Compound; Space group; Theory; Result
orthorhombic Cu1 Ge3 La1 Sr1; Fmmm, No. 69; r2SCAN; "electron occupation of the 4s subshell per germanium atom 1.4; occupied Ge 4s band centre relative to E_F -8.97 eV; electron occupation of the 4p subshell per germanium atom 3.1; occupied Ge 4p band centre relative to E_F -2.94 eV"
trigonal V2 W1; P-3m1, No. 164; r2SCAN; "average Bader volume of V 11.3 Å³; average Bader volume of W 19.9 Å³"
tetragonal Ga1 Mo1 Rh2; P4/mmm, No. 123; r2SCAN; "reflectance dip wavelength 440 nm; reflectance at the dip 55 %"
cubic Ge1 La12 Ni6; Im-3, No. 204; r2SCAN; "mean atoms-in-molecules (AIM) charge on La 0.88 e; mean atoms-in-molecules (AIM) charge on Ni -1.37 e; mean atoms-in-molecules (AIM) charge on Ge -1.93 e"
cubic Br6 Fr2 Sb1 Tl1; Fm-3m, No. 225; r2SCAN+rVV10; calculated bandgap energy 1.11 eV
rhombohedral Ba1 C4 Mg3 O12; R32, No. 155; r2SCAN; VB1–VB2 splitting 0.44 eV
hexagonal In3 Pd1 Sn2 Sr3; P-62m, No. 189; r2SCAN; "hyperbolic bandwidth 0.00 eV; mean imaginary dielectric constant ε₂ due to interband transitions at wavelengths of 800 to 2500 nm 27"
AuRu(SO4)2; P-1; r2SCAN; "hole effective mass at 3° from the a axis 3.8 m0; hole effective mass m_h* at 9° from the b* axis 14 m0"
cubic Ba2 O6 Sc1 Te1; Fm-3m, No. 225; r2SCAN; ΔH_f -2.66 eV atom⁻¹
orthorhombic Cl5 Cu1 Rb2 Sr1; Cmc2_1, No. 36; HSE06; "calculated smallest direct gap 3.98 eV; calculated band gap in the presence of spin-orbit coupling 3.93 eV"
cubic Au1 Nb6 Pt1; Pm-3, No. 200; r2SCAN; "σ_abs/V for a small spherical nanoparticle in water at λ = 400–700 nm 9.7 μm²/μm³; σ_abs/V for a small spherical nanoparticle in water at λ = 700–1350 nm 2.9 μm²/μm³"
cubic Ba2 Ga1 O6 U1; Fm-3m, No. 225; r2SCAN+U; magnetic moment 0.00 μ_B/atom
tetragonal Ni5 Si1 Te2; I4/mmm, No. 139; r2SCAN+rVV10; "unscreened Drude ħω_p 3.40 eV; minimum unscreened plasma energy over polarizations 1.36 eV; lowest plasmon energy 18.75 eV; LSPR quality factor −ε′/ε″ (λ = 633 nm) 0.26; fraction of incident sunlight absorbed by an opaque specimen 41 %; visible transmittance T_vis at a film thickness of 10 nm 25 %"
triclinic KHC4O4Cl2; P1, No. 1; HSE06; "calculated smallest direct gap 4.43 eV; calculated band gap in the presence of spin-orbit coupling 4.43 eV"
monoclinic Fe1 O7 P2; P2_1, No. 4; r2SCAN+U shifted to the HSE06 gap; "static index of refraction (electronic only) 2.75; clamped-ion dielectric permittivity ε(∞) 7.58; 589 nm refractive index 1.41; optical anisotropy Δn in the long-wavelength limit 0.958; birefringence (λ = 589 nm) 1.162; direct optical absorption onset E_onset at 1 μm⁻¹ 0.83 eV"
SbTe2Se6; C2/m; r2SCAN+rVV10; K_0 32 GPa